Calculated properties

## C9H12N2O5 [P21]
r2SCAN+rVV10 results
electron effective mass along b: 12 m_e
CB effective mass m$_{e}$* at 17° from the a* direction: 19 m_e
electron effective mass m$_{e}$* at 17° from c: 31 m_e

## monoclinic Na2ScMoO4 [P2/m, No. 10]
r2SCAN+U results
m$_{e}$* at 17° from a: 2.4 m_e
m$_{e}$* (17° from c*): 3.9 m_e
electron effective mass along b: 5.4 m_e

## Cu$_{2}$DyGdO$_{2}$S$_{2}$ [#99]
DFT-r2SCAN results
effective mass of electrons in the (001) plane: 0.32 m_e
c-axis electron effective mass: 0.58 m_e

## KLu(C2O4)2·4H2O [I41/a]
r2SCAN+rVV10 results
effective mass of electrons in the (001) plane: 6.1 m_e
c-axis electron effective mass: 8.4 m_e

## UK$_{3}$Ge$_{2}$O$_{8}$ [#164]
r2SCAN+U results
effective mass of electrons in the (001) plane: 2.2 m_e

## GaInBi$_{2}$O$_{6}$ [#14]
DFT-r2SCAN results
CB effective mass m$_{e}$* at 4° from the a* direction: 0.74 m_e
electron effective mass along b: 0.77 m_e
electron effective mass m$_{e}$* at 4° from c: 1.1 m_e

## (NH4)2ReF6 [P-3m1]
r2SCAN+rVV10 results
effective mass of electrons in the (001) plane: 22 m_e

## Sb3O4F [P21/c]
DFT-r2SCAN results
electron effective mass along b: 1.1 m_e
m$_{e}$* at 12° from a: 1.3 m_e
m$_{e}$* (12° from c*): 7.7 m_e